At the DFT-PBE level, ScS (P63/mmc) shows a shear modulus of 63 GPa and a Young's modulus of 155 GPa.
According to DFT-PBE, B-Ho2O3 (remark: 4f moments left out) has a net magnetic moment of 0.00 μB/atom.
According to an independent-particle absorption spectrum (r²SCAN, shifted to HSE06's gap), natisite-type Li2TiSiO5 (gap: HSE06, wavelength: 589, thickness: 500) has a calculated height of the onset of absorption above the band gap of 0.51 eV, a spread of the onset of absorption between polarisations of 0.54 eV, an absorption coefficient at 589 nm of 0.00 per μm, a limiting solar efficiency of a film 500 nm thick of 0.0 %, a refractive index at 589 nm of 1.83 and a birefringence at 589 nm of 0.090.
According to DFT-r2SCAN, cubic KSbO3 (I4132, cubic) has a density of 4.65 g/cm³, an energy above competing phases of 133 meV/atom and a cohesive energy of 4.04 eV/atom.
According to r²SCAN+rVV10, tetragonal Fr2PdBr4 (francium palladium bromide) (I4/mmm, tetragonal) has a net magnetic moment of 0.00 μB/atom.
At the DFT-r2SCAN level, CsCuF3 (I4/mcm) shows a net magnetic moment of 0.20 μB/atom.
At the DFT-r2SCAN level, Ra3Ho4O9 (R32) shows a formation energy of -3.44 eV/atom.
At the r²SCAN+rVV10, from the elastic constants level, monoclinic Rb2TaAgPo4 (C2, monoclinic) shows a longitudinal sound speed of a polycrystal of 1.89 km/s, a shear sound speed of a polycrystal of 0.90 km/s and a Debye temperature from the elastic constants of 85 K.
At the HSEsol level, HgAl2Te4 (I-42m) shows a calculated band gap of 1.86 eV.
At the DFT-PBE level, hexagonal intermetallic ThAu2 (P6/mmm, hexagonal) shows a density of 15.08 g/cm³, an energy above competing phases of -53 meV/atom, a cohesive energy of 4.86 eV/atom and a states at Fermi level of 0.56 per eV per atom.
According to DFT-r2SCAN, VMnAs (P4/nmm) has a formation energy of -0.50 eV/atom.
According to DFT-r2SCAN, CuFeO2F (Pnma) has a calculated least direct gap of 0.12 eV.
At the DFT-r2SCAN level, trigonal intermetallic Li2CuAu3Sn2 (P3m1, trigonal) shows a shear modulus of 30 GPa and a Young's modulus of 81 GPa.
According to r²SCAN+U, orthorhombic MnTi6WO16 (manganese titanium tungsten oxide) (Pmmm, orthorhombic) has a largest atomic moment of 4.02 μB, a magnetisation of 0.00 T and a lead of parallel spins over the best other order of -6.9 meV per magnetic atom.
At the DFT-PBEsol level, RbSiB (C2/m) shows a density of 3.08 g/cm³ and a states at Fermi level of 0.33 per eV per atom.
According to DFT-r2SCAN, orthorhombic intermetallic ScPtSn (Pnma, orthorhombic) has a formation energy of -1.03 eV/atom.
At the DFT-PBE level, Ca2NbNi3Sb3 (Imm2) shows a net magnetic moment of 0.00 μB/atom.
According to a learned potential, which relaxed it where DFT didn't, rhombohedral La3YTe6 (lanthanum yttrium telluride) (R-3c, rhombohedral) has a volume, as a learned potential alone relaxes it of 32.68 Å³ per atom, a formation energy, as a learned potential alone relaxes it of -1.743 eV per atom and an energy above rivals, as a learned potential alone relaxes it of 63 meV per atom.
According to DFT-r2SCAN, tetragonal RbBr5 (rubidium bromide) (P4/nbm, tetragonal) has a density of 3.91 g/cm³, an energy above competing phases of 19 meV/atom and a cohesive energy of 1.92 eV/atom.
According to DFT-HSE06, trigonal Tl2Cd3Te4 (thallium cadmium telluride) (P-3m1, trigonal) has a calculated band gap of 0.95 eV.
At the r²SCAN+rVV10 level, NbOCl3 (P-421m) shows a bulk modulus of 18 GPa.
According to r²SCAN linear response, mean field, BaNi2F6 (Fm-3m) has a mean-field Néel temperature by linear response of 413 K.
According to r²SCAN+rVV10, hexagonal Y2Ni2I (yttrium nickel iodide) (P63/mmc, hexagonal) has a volume of 22.8 Å³/atom.
According to r²SCAN+U, Cs3Ni2Cl7 (Cmmm) has a largest atomic moment of 1.67 μB, a magnetisation of 0.00 T and a lead of parallel spins over the best other order of -4 meV per magnetic atom.